MnAu2Ag6 (P-1), under uniaxial strain of +1% in the [100] direction; SevenNet-l3i5 (machine-learned potential); energy relative to the unstrained cell: 0.173 meV/atom; uniaxial stress, positive in tension: 0.317 GPa
Zr4PSe5 (C2/m), under biaxial strain of +0.8% in the (001) plane; PET-OMat-S (machine-learned potential); energy relative to the unstrained cell: 1.155 meV/atom; mean in-plane stress, positive in tension: 0.975 GPa
C14 TaCo2 (P63/mmc), uniaxial ε_[11-20] = +4.5%, ε_⊥ = 0; SevenNet-l3i5 (machine-learned potential); energy relative to the unstrained cell: 24.78 meV/atom; uniaxial stress, positive in tension: 13.24 GPa
Mg2Hf2Pt4SbAs3 (C2), -0.8% biaxial strain in the (001) plane; optPBE-vdW; energy relative to the unstrained cell: 1.285 meV/atom; mean in-plane stress, positive in tension: -1.272 GPa
tetragonal SrSnO3, under uniaxial strain of -2.4% in the [110] direction; rigid-ion Morse (force field); energy relative to the unstrained cell: 5.807 meV/atom; uniaxial stress, positive in tension: -5.917 GPa
ordered Sn0.5Si6.5Pb (P-42m), under biaxial strain of +2.4% in the (001) plane; PET-MAD-S 1.6 (machine-learned potential); energy relative to the unstrained cell: 9.468 meV/atom; mean in-plane stress, positive in tension: 2.685 GPa
AgInGa5 (P4/mmm), +2.4% (110) biaxial strain, out-of-plane dimension fixed; r2SCAN (remark: doubtful); energy relative to the unstrained cell: 5.959 meV/atom
powellite (CaMoO4), +1.6% (100) biaxial strain, out-of-plane dimension fixed; SevenNet-0 (machine-learned potential); energy relative to the unstrained cell: 3.192 meV/atom; mean in-plane stress, positive in tension: 2.261 GPa
Pt2NiAgCo8 (P2/m), under uniaxial strain of +1% in the [010] direction; PET-OMat-S (machine-learned potential); energy relative to the unstrained cell: 0.448 meV/atom; uniaxial stress, positive in tension: 1.136 GPa
Sr2TaNO3 (Immm), under biaxial strain of -1.5% in the (001) plane; r2SCAN; energy relative to the unstrained cell: 7.605 meV/atom; mean in-plane stress, positive in tension: -5.454 GPa
Ru4Cu (Immm), under biaxial strain of -2.4% in the (001) plane; PET-OMat-S (machine-learned potential); energy relative to the unstrained cell: 25.09 meV/atom; mean in-plane stress, positive in tension: -12.81 GPa
La3Cu3Sb4 (I-43d), under biaxial strain of +1.5% in the (110) plane; PET-OMat-S (machine-learned potential); energy relative to the unstrained cell: 4.627 meV/atom; mean in-plane stress, positive in tension: 1.994 GPa
ScAg2O4 (I41/a), +2% (001) biaxial strain, out-of-plane dimension fixed; r2SCAN; energy relative to the unstrained cell: 9.560 meV/atom; mean in-plane stress, positive in tension: 6.737 GPa
Cd2InVAs4 (I-4), under biaxial strain of +0.75% in the (001) plane; HSE06; energy relative to the unstrained cell: 0.575 meV/atom; mean in-plane stress, positive in tension: 0.465 GPa
MgC2 (P42/mnm), under biaxial strain of +1.6% in the (001) plane; PET-OMAD-S (machine-learned potential); energy relative to the unstrained cell: 4.532 meV/atom; mean in-plane stress, positive in tension: 3.449 GPa
CsY5S8 (C2/m), under biaxial strain of -3.6% in the (001) plane; r2SCAN; energy relative to the unstrained cell: 24.91 meV/atom; mean in-plane stress, positive in tension: -4.136 GPa